Calculated properties

* W(NtBu)2(NMe2)2 adsorbed on Si(100)-(2×1), with one Cl on each dimer atom, coverage 0.42 × 10¹⁴ cm⁻², molecular state: rev-vdW-DF2//r²SCAN+rVV10 (remark: not checked against measurements; the gap nearly closes, so it's sensitive to the cell and method) binding energy to the surface (negative if bound) -0.53 eV
* gas-phase protolysis MoH2Cp2 + HCOOH → MoH(HCOO)Cp2 + H2: r²SCAN-D4//ωB97X-D3(BJ) (remark: the same calculation in ωB97M-V missed its lab check on transition metals' reaction enthalpies) enthalpy of reaction at 298 K -26.1 kJ/mol
* hydroxylated α-Al2O3(0001), with 15.3 bridging OH per nm², reacted HBr (split into Br (with no bond to the surface) and H (on O)), coverage 0.73 per nm²: r²SCAN on r²SCAN+rVV10 geometries (remark: other products may be lower) vacuum level (VL) shift due to the adsorbate, referenced to the adsorbate-free surface 1.23 eV
* Sn substituting for Al at the Σ3 (112)[1-10] symmetric tilt grain boundary in CsCl-type NiAl, one solute atom per 0.80 nm²: GGA-PBEsol (remark: not checked against measurements) change in Griffith work of interfacial separation per solute atom (Rice-Wang, negative if embrittling), solute at the energetically preferred site on either fracture surface -1.57 eV